[DFT (PBEsol)] LaPtIrP₂ (I4̄m2): theoretical density = 11.26 g/cc, average distance from each atom to its closest neighbor = 2.562 angstrom, cell length a = 3.926 angstrom, c = 11.26 angstrom, ⟨d⟩ from the Pt site to its 4 NNs = 2.426 angstrom